DFT results

Compound	Symmetry	System	Theory	Remark	Result
In3Ga4AlAs8	Pm	-	CAM-B3LYP	-	computed E_gap 3.0 eV
Bi2Sb2Te3	R-3m	-	DFT (LDA)	-	cell volume per atom 32 Å3/atom
Hf2Ag2ZnF14	C2/m	-	DFT-r2SCAN	-	electron effective mass m* 1.68 m_0
CoAg	R-3m	+1.6% biaxial strain in the (0001) plane, other dimensions held	DFT-HSE06	doubtful: the cells may be in different spin or electronic states, so their differences needn't come from the stated change	D(E) averaged from about 0.2 eV below to about 0.2 eV above E_F 0.284 states/eV per atom; spin polarisation near the Fermi level -21.08 %; largest single-site spin moment (m_max) 1.955 μ_B
NaSbTe2	R3m	-	RPA@r2SCAN	doubtful: it includes the strain energy of another functional's geometry	heat of formation -0.5 eV/atom
C7H16F3NO3S	P-1	-	r2SCAN+D3(BJ)	doubtful: the cell isn't fully relaxed	electron effective mass m* 1.09 m_0
BaSrNH	Cm	-1% biaxial strain in the (010) plane	HSE06@PBE	-	computed E_gap 2.9 eV
Ru7Ga3	C2/m	-	DFT-r2SCAN	-	D(E) averaged from about 0.2 eV below to about 0.2 eV above E_F 0.759 states/eV per atom
Ti2Nb3CrN6	P3m1	-	DFT-PBEsol	-	calculated density 7.236 g/cc; ⟨d_NN⟩ 2.113 Å; unit cell dimension a 3.024 Å; c 14.79 Å; average Ti-site bond length (6 nearest neighbors) 2.113 Å
KF	Fm-3m	-	AM05	doubtful	hole eff. mass (directional harmonic avg.) 2.829 m_0
alpha-P3N5	C2/c	-	DFT-PBEsol	-	VRH shear modulus G 85.04 GPa; Young's modulus (Voigt–Reuss–Hill average) 211.9 GPa; ν (Hill average) 0.246; longitudinal sound velocity v_l (polycrystalline) 9.619 km/s; S-wave velocity of the polycrystalline material 5.582 km/s
MgZnLa2Al2	Immm	-	DFT-HSE06	-	θ_D from the mean sound velocity 298.5 K
TaNbAs2	Imm2	-	PET-OMat-S (machine-learned potential)	without LO-TO splitting	maximum zone-center phonon frequency (no LO-TO splitting) 271 cm⁻¹
Hf2PdNi3Al2	P3m1	-	DFT-r2SCAN	-	unit cell dimension a 4.098 Å; c 8.156 Å; calculated density 9.708 g/cc; ⟨d_NN⟩ 2.503 Å
Ti3Nb2C4	C2/m	-	DFT-r2SCAN	-	heat of formation -0.9 eV/atom
PtIn3	I4/mmm	-	DFT-HSE06	doubtful: the cell is unstable against strain in DFT	C11 80.84 GPa; C12 91.43 GPa; C13 63.76 GPa; C33 115.2 GPa; C44 -26.15 GPa
Ni8PdAu3	P-6m2	-	LAK	-	net magnetic moment μ 0.6 μ_B/atom
Ca7As3O2	I4/mmm	-	HISS	-	cell volume per atom 22 Å3/atom
C2N2O6Se2	C2/c	-	r2SCAN+D3(BJ)	-	heat of formation -0.2 eV/atom
Ag2FeCuSb2O8	P-4	-	DFT (LDA)	doubtful: it includes the strain energy of another functional's geometry	heat of formation -0.8 eV/atom
ZrW2MoSe3S5	Pm	+1% uniaxial strain along [100]	r2SCAN+D3(BJ)	-	longest Zr–X distance (X = first-shell neighbor) 2.697 Å; average lateral strain -0.187 %
Tm3PbC	Pm-3m	-	DFT-HSE06	-	computed E_gap 0.0 eV
Rh6CoPt	Cmmm	-	DFT-r2SCAN	-	cell volume per atom 14 Å3/atom
Ti2NbCu6	P6/mmm	-	PET-MAD-S 1.6 (machine-learned potential)	-	heat of formation -0.1 eV/atom